DFT results

r2SCAN-D4/SMD//B3LYP-D4 run on aqueous cleavage of the Ge-Ge bond of GeH3-GeH3 (a cluster model of germanium) by OH⁻, 3 further explicit waters, etchant at 1 mol/L, direct path with no adduct (remark: this method missed its lab check) finished: ΔGRC relative to isolated reactants (T = 25 °C) = 32.3 kJ mol⁻¹, Gibbs free energy of TS1 (Ge–O formation, Ge–Ge cleavage and H transfer) relative to the separated reactants at 25 °C = 92.7 kJ mol⁻¹, ΔG(INT) relative to isolated reactants (bond cleaved, new group on central atom, T = 25 °C) = 78.8 kJ mol⁻¹, Gibbs free energy change from the isolated reactants to the second transition state (hydrogen transfer) at 25 °C = 89.7 kJ mol⁻¹, product-complex free energy at 25 °C, referenced to the free reactants = 33.5 kJ mol⁻¹
r2SCAN-D4/SMD//B3LYP-D4 run on Si-Si bond oxidation by H2O2 in water (silicon cluster model SiH2(OH)-SiH(SiH3)2), 3 further explicit waters, etchant at 1 mol/L, multistep oxidation (remark: this method missed its lab check) finished: ΔGRC relative to isolated reactants (T = 25 °C) = 20.0 kJ mol⁻¹, free energy of intermediate 1 (adduct) at 25 °C with respect to the separated reactants = 54.2 kJ mol⁻¹, ΔG(TS2, 2 H transfers) vs. separated reactants at 25 °C = 56.7 kJ mol⁻¹, Gibbs energy ΔG of the 2nd intermediate (addition complex) relative to the infinitely separated reactants at 25 °C = 38.3 kJ mol⁻¹, Gibbs energy of the third transition state relative to the separated reactants (Si-O forms, Si-Si breaks, O-O breaks and H transfer, 25 °C) = 41.7 kJ/mol, product-complex free energy at 25 °C, referenced to the free reactants = -486.4 kJ mol⁻¹
LC-ωPBE-D3(BJ)/SMD//B3LYP-D4 run on aqueous cleavage of the Si-N bond of Si(OH)3-NHSiH3 (a cluster model of silicon nitride) by water (helped by acetic acid), 3 further explicit waters, etchant at 1 mol/L, associative path (remark: this method missed its lab check) finished: ΔGRC relative to isolated reactants (T = 25 °C) = 11.9 kJ mol⁻¹, ΔG of TS1 for Si-O bond formation at 25 °C with respect to the separate reactants = 48.2 kJ mol⁻¹, free energy of intermediate 1 (adduct) at 25 °C with respect to the separated reactants = 26.1 kJ mol⁻¹, Gibbs energy ΔG of the 2nd intermediate (addition complex) relative to the infinitely separated reactants at 25 °C = 21.2 kJ mol⁻¹, TS3 free energy vs. free reactants (Si-N bond rupture, 25 °C) = 28.6 kJ mol⁻¹, product-complex free energy at 25 °C, referenced to the free reactants = -25.0 kJ mol⁻¹
DLPNO-CCSD(T)/CBS//B3LYP-D4 plus ωB97M-V/SMD solvation run on aqueous cleavage of the B-O bond of [B(OH)2(OOH)-OH]⁻ by H2O2 (keeping its O-O bond), 3 further explicit waters, etchant at 1 mol/L, dissociative path (remark: this method missed its lab check) finished: ΔGRC relative to isolated reactants (T = 25 °C) = 14.3 kJ mol⁻¹, Gibbs energy of the first transition state relative to the separated reactants (B-O breaks and H transfer, 25 °C) = 70.7 kJ/mol, ΔG(intermediate) vs. separated reactants (bond broken, site left vacant, 25 °C) = 37.0 kJ mol⁻¹, relative free energy of TS2 at 25 °C (B-O bond formation, separated reactants taken as zero) = 63.3 kJ mol⁻¹, product-complex free energy at 25 °C, referenced to the free reactants = 4.5 kJ mol⁻¹
r2SCAN-D4/SMD//B3LYP-D4 run on the aqueous oxidation of the Si-Si bond of Si(SiH3)(OH)2-SiH3 (a cluster model of silicon) by HO2⁻, 3 further explicit waters, etchant at 1 mol/L, multistep oxidation (remark: this method missed its lab check) finished: ΔGRC relative to isolated reactants (T = 25 °C) = -23.1 kJ mol⁻¹, ΔG of TS1 for Si-O bond formation at 25 °C with respect to the separate reactants = 11.3 kJ mol⁻¹, Gibbs energy of the addition intermediate at 25 °C measured from the isolated reactants = -4.1 kJ mol⁻¹, TS2 free energy at 25 °C referenced to infinitely separated reactants (Si-O bond making, Si-Si and O-O bond breaking, 3 H transfers) = -15.6 kJ mol⁻¹, product-complex free energy at 25 °C, referenced to the free reactants = -556.3 kJ mol⁻¹
ωB97M-V/SMD//B3LYP-D4 run on Y–O bond cleavage in YF2(H2O)-OY(OH)2(H2O) (a cluster model of Y2O3) by F⁻ in aqueous solution, 3 further explicit waters, etchant at 1 mol/L, a path on which the metal first binds the new group (remark: this method missed its lab check; includes the metal's uptake of water; the metal may hold too few waters; forms with a further bridge, which can be much lower, were left out) finished: ΔGRC relative to isolated reactants (T = 25 °C) = -67.4 kJ mol⁻¹, ΔG of TS1 for Y-F bond formation at 25 °C with respect to the separate reactants = -44.8 kJ mol⁻¹, G(first intermediate) − G(separated reactants) at 25 °C (intermediate with the bond intact and a new non-water group on the metal) = -84.5 kJ mol⁻¹, ΔG(TS2, 2 H transfers) vs. separated reactants at 25 °C = -39.1 kJ mol⁻¹, relative Gibbs energy ΔG of INT2 (bond uncleaved, incoming non-water group bound to the metal, 25 °C, separated reactants as zero) = -46.5 kJ mol⁻¹, TS3 free energy vs. free reactants (Y-O bond rupture, 25 °C) = -38.2 kJ mol⁻¹
ωB97M-V/SMD//B3LYP-D4 run on reaction of F⁻ with the GeH(GeH3)2–H cluster model of Ge that breaks the Ge–H bond in water, no further explicit waters, etchant at 1 mol/L, direct path with no adduct (remark: this method missed its lab check; with so few waters the separated reactants lie too high, so the etchant seems too reactive) finished: ΔGRC relative to isolated reactants (T = 25 °C) = 15.8 kJ mol⁻¹, product-complex free energy at 25 °C, referenced to the free reactants = 113.2 kJ mol⁻¹
DLPNO-CCSD(T)/CBS//B3LYP-D4 plus ωB97M-V/SMD solvation run on the aqueous cleavage of the Si-O bond of Si(OH)3-OSiH3 (a cluster model of SiO2) by HF2⁻, 2 further explicit waters, etchant at 1 mol/L, associative path (remark: this method missed its lab check) finished: ΔGRC relative to isolated reactants (T = 25 °C) = 3.6 kJ mol⁻¹, ΔG of TS1 for Si-F bond formation at 25 °C with respect to the separate reactants = 41.3 kJ mol⁻¹, free energy of intermediate 1 (adduct) at 25 °C with respect to the separated reactants = 27.8 kJ mol⁻¹, Gibbs free energy change from the isolated reactants to the second transition state (hydrogen transfer) at 25 °C = 37.1 kJ mol⁻¹, Gibbs energy ΔG of the 2nd intermediate (addition complex) relative to the infinitely separated reactants at 25 °C = 36.7 kJ mol⁻¹, TS3 free energy vs. free reactants (Si-O bond rupture, 25 °C) = 44.4 kJ mol⁻¹
PBE0-D3(BJ)/SMD//B3LYP-D4 run on splitting of the silicon–hydrogen bond of SiH(GeH3)2–H (a cluster mimicking SiGe) by HF dissolved in water, 3 further explicit waters, etchant at 1 mol/L, associative path (remark: this method missed its lab check) finished: ΔGRC relative to isolated reactants (T = 25 °C) = 27.2 kJ mol⁻¹, Gibbs energy of the addition intermediate at 25 °C measured from the isolated reactants = 75.7 kJ mol⁻¹, Gibbs free energy ΔG at 25 °C of the second transition state, in which the Si–H bond breaks and hydrogen is transferred, referenced to infinitely separated reactants = 79.8 kJ mol⁻¹, product-complex free energy at 25 °C, referenced to the free reactants = -18.0 kJ mol⁻¹
ωB97M-V/SMD//B3LYP-D4 run on Si–N bond cleavage in Si(OH)3-N(CH3)2 (a cluster model of SiCN) by F⁻ in aqueous solution, 3 further explicit waters, etchant at 1 mol/L, associative path (remark: this method missed its lab check) finished: ΔGRC relative to isolated reactants (T = 25 °C) = 17.5 kJ mol⁻¹, ΔG of TS1 for Si-F bond formation at 25 °C with respect to the separate reactants = 46.9 kJ mol⁻¹, Gibbs energy of the addition intermediate at 25 °C measured from the isolated reactants = 1.9 kJ mol⁻¹, free energy of the second transition state (Si–N bond breaking) relative to the isolated reactants at 25 °C = 4.4 kJ mol⁻¹, product-complex free energy at 25 °C, referenced to the free reactants = -15.4 kJ mol⁻¹
r2SCAN-D4/SMD//B3LYP-D4 run on cleavage of the Ge–Si bond by HF in water for the Ge(OH)3-SiH3 cluster model of SiGe, 3 further explicit waters, etchant at 1 mol/L, associative path (remark: this method missed its lab check) finished: ΔGRC relative to isolated reactants (T = 25 °C) = 16.8 kJ mol⁻¹, free energy of intermediate 1 (adduct) at 25 °C with respect to the separated reactants = 31.7 kJ mol⁻¹, ΔG(IM2) relative to isolated reactants (bond cleaved, new group on central atom, T = 25 °C) = 157.1 kJ mol⁻¹, product-complex free energy at 25 °C, referenced to the free reactants = -8.7 kJ mol⁻¹
ωB97M-V/C-PCM//B3LYP-D4 run on scission by HF(aq) with H3PO4(aq) of the Si–N bond in the Si(NH2)3-NHSiH3 cluster model of SiN_x, 3 further explicit waters, etchant at 1 mol/L, its parts already together, associative path (remark: this method missed its lab check) finished: ΔGRC relative to isolated reactants (T = 25 °C) = 4.7 kJ mol⁻¹, free energy of intermediate 1 (adduct) at 25 °C with respect to the separated reactants = -67.4 kJ mol⁻¹, Gibbs energy ΔG of the 2nd intermediate (addition complex) relative to the infinitely separated reactants at 25 °C = -47.7 kJ mol⁻¹, free energy of the Si–O bond-forming transition state TS3 relative to the isolated reactants at 25 °C = -27.8 kJ mol⁻¹, Int3 adduct free energy vs. free reactants (25 °C) = -63.8 kJ mol⁻¹, Gibbs free energy change from the separated reactants to the fourth intermediate (an adduct) at 25 °C = -120.9 kJ mol⁻¹
ωB97M-V/SMD//B3LYP-D4 run on the aqueous cleavage of the Si-O bond of Si(OH)3-OZr(OH)3 (a cluster model of a silicate of Zr) by OH⁻, 3 further explicit waters, etchant at 1 mol/L, associative path (remark: this method missed its lab check; includes the metal's uptake of water; the metal may hold too few waters; forms with a further bridge, which can be much lower, were left out) finished: ΔGRC relative to isolated reactants (T = 25 °C) = -75.1 kJ mol⁻¹, ΔG of TS1 for Si-O bond formation at 25 °C with respect to the separate reactants = 1.4 kJ mol⁻¹, free energy of intermediate 1 (adduct) at 25 °C with respect to the separated reactants = -4.0 kJ mol⁻¹, Gibbs energy ΔG of the 2nd intermediate (addition complex) relative to the infinitely separated reactants at 25 °C = -32.3 kJ mol⁻¹, TS3 free energy vs. free reactants (Si-O bond rupture, 25 °C) = -17.4 kJ mol⁻¹, product-complex free energy at 25 °C, referenced to the free reactants = -53.7 kJ mol⁻¹
PBE0-D3(BJ)/SMD//B3LYP-D4 run on aqueous reaction Si(NHSiH3)(OSiH3)(OH)-NHSiH3 + H3O⁺ (acid hydrolysis of the Si-N bond, silicon oxynitride cluster model), 3 further explicit waters, etchant at 1 mol/L, associative path (remark: this method missed its lab check) finished: ΔGRC relative to isolated reactants (T = 25 °C) = 20.7 kJ mol⁻¹, ΔG of TS1 for Si-O bond formation at 25 °C with respect to the separate reactants = 53.4 kJ mol⁻¹, free energy of intermediate 1 (adduct) at 25 °C with respect to the separated reactants = 36.0 kJ mol⁻¹, Gibbs energy ΔG of the 2nd intermediate (addition complex) relative to the infinitely separated reactants at 25 °C = 47.0 kJ mol⁻¹, Int3 adduct free energy vs. free reactants (25 °C) = 4.8 kJ mol⁻¹, ΔG(isolated reactants → Si–N cleavage TS4) at 25 °C = 25.1 kJ mol⁻¹
ωB97M-V/C-PCM//B3LYP-D4 run on aqueous cleavage of the Si-O bond of SiF2-O in the ring SiF2O(SiH2O)4 (a cluster model of SiO2) by F⁻, 3 further explicit waters, etchant at 1 mol/L, associative path (remark: this method missed its lab check) finished: ΔGRC relative to isolated reactants (T = 25 °C) = 31.5 kJ mol⁻¹, free energy of intermediate 1 (adduct) at 25 °C with respect to the separated reactants = -16.9 kJ mol⁻¹, relative free energy of TS2 at 25 °C (Si-O bond formation, separated reactants taken as zero) = -0.1 kJ mol⁻¹, Gibbs energy ΔG of the 2nd intermediate (addition complex) relative to the infinitely separated reactants at 25 °C = -10.1 kJ mol⁻¹, Gibbs energy ΔG of transition state 3 (involving 3 hydrogen transfers) at 25 °C referenced to the reactants at infinite separation = 33.1 kJ mol⁻¹, Int3 adduct free energy vs. free reactants (25 °C) = 14.2 kJ mol⁻¹
ωB97M-V/C-PCM//B3LYP-D4 run on Si–H oxidation in SiH2(SiH3)–H (Si cluster model) by CH3CO3H(aq), 3 further explicit waters, etchant at 1 mol/L, multistep oxidation (remark: this method missed its lab check) finished: ΔGRC relative to isolated reactants (T = 25 °C) = 34.3 kJ mol⁻¹, ΔG of TS1 for Si-O bond formation at 25 °C with respect to the separate reactants = 142.1 kJ mol⁻¹, Gibbs energy of the addition intermediate at 25 °C measured from the isolated reactants = 117.0 kJ mol⁻¹, ΔG‡ of TS2 for H transfer with O–H formation, Si–H cleavage and O–O cleavage at 25 °C, measured from the separated reactants = 153.9 kJ mol⁻¹, product-complex free energy at 25 °C, referenced to the free reactants = -387.1 kJ mol⁻¹